DFT results

An O atom (bonded to 1 In and 2 Ga; 3.44 Å from the defect) at interstitial H (charge -1; as a hydroxyl; nearest metals Ga at 2.5 Å, Ga at 2.6 Å, Zn at 2.6 Å, In at 2.7 Å and Ga at 2.8 Å) in a-InGaZnO4 obtained at a quenching rate of 270 K ps⁻¹ was studied in r2SCAN (remark: not checked against measurements; a learned potential made the glass; it may ionize in a larger cell; metals trap two of the electrons, and in HSE06 such forms are almost never as stable as charge +1; includes a lasting rearrangement of the glass; without the cell's charged background, about 0.2 eV higher per unit of positive charge; with the core hole its sign may differ), where its initial-state oxygen 1s core-electron binding energy minus its mean value in the film without defects equals 0.07 eV and its O 1s binding energy shift without final-state effects, relative to the same atom in the absence of the defect equals 0.04 eV.